Calculated properties

Calculations on an O atom (bonded to 4 In; 2.73 Å from the defect) at interstitial H (charge -1; as H on metal; nearest metals In at 2.0 Å, In at 2.0 Å, In at 2.5 Å, In at 3.0 Å and Zn at 3.1 Å) in amorphous In-Ga-Zn oxide (In:Ga:Zn = 10:1:1) with r2SCAN (remark: such values missed their lab check; a learned potential made the glass; usually not the lowest form at this charge) yield a quadrupole coupling C_Q of ¹⁷O of 2.88 MHz and a field-gradient asymmetry η of 0.62.

With LAK on r²SCAN geometries, we obtain for an O atom (bonded to 2 In and 1 Zn; 3.77 Å from the defect) at interstitial H (charge -1; as a hydroxyl; nearest metals Zn at 2.3 Å, In at 2.6 Å, In at 2.7 Å, In at 3.0 Å and In at 3.0 Å) in amorphous In-Ga-Zn-O (In:Ga:Zn = 2:1:1) (remark: such values missed their lab check; a learned potential made the glass; it may ionize in a larger cell; metals trap two of the electrons, and in HSE06 such forms are almost never as stable as charge +1) a quadrupole coupling C_Q of ¹⁷O of 4.23 MHz.

With HSE06 on r²SCAN geometries, we obtain for an O atom (bonded to 1 In and 3 Zn at 1.95 to 2.19 Å) in amorphous In-Ga-Zn-O (In:Ga:Zn = 2:1:3) (quenched structure 2, no defects) (remark: such values missed their lab check; a learned potential made the glass) a quadrupole coupling C_Q of ¹⁷O of -1.25 MHz.

With LAK on r²SCAN geometries, we obtain for an O atom (bonded to 1 In and 2 Zn; 3.77 Å from the defect) at an O vacancy holding two H (charge +2; as one H on metal and a hydroxyl; the missing O was bonded to 3 In; nearest metals In at 2.0 Å, In at 2.1 Å, In at 2.3 Å, Zn at 3.1 Å and In at 3.2 Å) in non-crystalline InGaZnO4 (remark: such values missed their lab check; a learned potential made the glass; the sign means little, as η is near 1) a quadrupole coupling C_Q of ¹⁷O of 5.07 MHz.